Calculated properties

crystal & case & method & remark & result \\
\hline
amorphous In-Ga-Zn oxide (In:Ga:Zn = 3:2:1) & In atom (bonded to 6 O at 2.15 to 2.37 Å), defect-free, quenched sample 7 & HSE06 on r2SCAN geometries & such values missed their lab check, which had only other elements; a learned potential made the glass & nuclear quadrupole interaction constant C_Q(¹¹⁵In) -72 MHz \\
amorphous In-Ga oxide (In:Ga = 2:1) & In atom (bonded to 5 O; 2.54 Å from the defect) at interstitial H (charge -1; as a hydroxyl; nearest metals Ga at 2.4 Å, In at 2.5 Å, In at 2.7 Å, In at 2.7 Å and In at 2.8 Å) & LAK on r2SCAN geometries & such values missed their lab check, which had only other elements; a learned potential made the glass; metals trap two of the electrons, and in HSE06 such forms are almost never as stable as charge +1 & nuclear quadrupole interaction constant C_Q(¹¹⁵In) -145 MHz \\
amorphous In-Zn oxide (In:Zn = 5:1) & In atom (bonded to 5 O; 2.64 Å from the defect) at interstitial H (charge +1; as a hydroxyl; nearest metals In at 2.6 Å, In at 2.6 Å, In at 2.6 Å, In at 2.8 Å and Zn at 2.8 Å) & HSE06 on r2SCAN geometries & such values missed their lab check, which had only other elements; a learned potential made the glass; includes a lasting rearrangement of the glass & nuclear quadrupole interaction constant C_Q(¹¹⁵In) -188 MHz \\
a-In-Ga-O (cation ratio In:Ga = 1:1) & In atom (bonded to 4 O at 2.05 to 2.13 Å), defect-free quenched configuration #5 & r²SCAN & such values missed their lab check, which had only other elements; a learned potential made the glass & nuclear quadrupole interaction constant C_Q(¹¹⁵In) 226 MHz; electric field gradient asymmetry parameter 0.85 \\
a-In-Zn-O (cation ratio In:Zn = 2:1) & In atom (bonded to 5 O; 3.69 Å from the defect) at an O vacancy with one H 3.7 Å away (charge -1; as H on metal; the missing O was bonded to 1 In and 2 Zn; the metals nearest to the vacant site are Zn at 1.7 Å, In at 1.8 Å, Zn at 1.8 Å, Zn at 3.0 Å and In at 3.4 Å) & HSE06 on r2SCAN geometries & such values missed their lab check, which had only other elements; a learned potential made the glass; it may ionize in a larger cell; metals trap two of the electrons, and in HSE06 such forms are almost never as stable as charge +1 & nuclear quadrupole interaction constant C_Q(¹¹⁵In) -178 MHz \\
amorphous In-Ga-Zn-O (In:Ga:Zn = 2:3:1) & In atom (with a share of the trapped electrons; neighbours O at 2.13, 2.23, 2.24, 2.31 and 2.60 Å; nearest metal Ga at 2.76 Å; 2.87 Å from the defect) at an O vacancy holding one H (charge -1; as H on metal; the missing O was bonded to 2 In, 1 Ga and 1 Zn; nearest metals In at 2.1 Å, Zn at 2.1 Å, Ga at 2.3 Å, In at 2.9 Å and Ga at 3.4 Å) & r²SCAN & such values missed their lab check, which had only other elements; a learned potential made the glass; it may ionize in a larger cell; metals trap two of the electrons, and in HSE06 such forms are almost never as stable as charge +1 & nuclear quadrupole interaction constant C_Q(¹¹⁵In) -165 MHz; electric field gradient asymmetry parameter 0.35 \\